PBEsol (partly with r2SCAN force constants) + T-matrix gives a Ga_{C} center in 4H-SiC (space group P6₃mc, hexagonal) (polytype 4H, C h-site, defect charge +1, spin 2S = 2) (remark: not checked against measurements; the defect's scattering is probably a little low; a charged defect's resonance can depend on the cell's size; leaves out scattering by the defect's spin or reorientation; from a small supercell, whose images affect the defect strongly; sensitive to a small gap between the defect's levels) a frequency of the lowest phonon-scattering resonance, sharp or broad, determined from scattering phase shifts of 3.8 THz.
PBEsol (partly with r2SCAN force constants) + T-matrix predicts that an As_{N} center in 2H-AlN (charge state +1, 1 unpaired electron) (remark: not checked against measurements; the defect's scattering is probably a little low; a charged defect's resonance can depend on the cell's size; leaves out scattering by the defect's spin or reorientation; from a small supercell, whose images affect the defect strongly; sensitive to a small gap between the defect's levels) has a frequency of the lowest phonon-scattering resonance, sharp or broad, determined from scattering phase shifts of 3.2 THz.
r2SCAN + T-matrix gives Pb on Zn's site in ZnInGaO4 (space group R3m) (ordered model, charge +2) (remark: not checked against measurements; the defect's scattering is probably a little low; a charged defect's resonance can depend on the cell's size; the real, disordered material conducts heat much less well) a frequency of the lowest phonon-scattering resonance, sharp or broad, determined from scattering phase shifts of 2.1 THz.
r2SCAN + T-matrix gives a Cu_{C} center in diamond (C) (-1 charge state with 2 unpaired e⁻) (remark: not checked against measurements; leaves out scattering by the defect's spin or reorientation; rough, as its spin state depends on the k-points) a frequency of the lowest phonon-scattering resonance, sharp or broad, determined from scattering phase shifts of 6.3 THz.
HSE06 (partly with r2SCAN force constants) + T-matrix predicts that substitutional copper on the boron site in boron nitride (space group F4̄3m) (charge -2) (remark: not checked against measurements; the defect's scattering is probably a little low; a charged defect's resonance can depend on the cell's size; from a small supercell, whose images affect the defect strongly) has a frequency of the lowest phonon-scattering resonance, sharp or broad, determined from scattering phase shifts of 6.5 THz.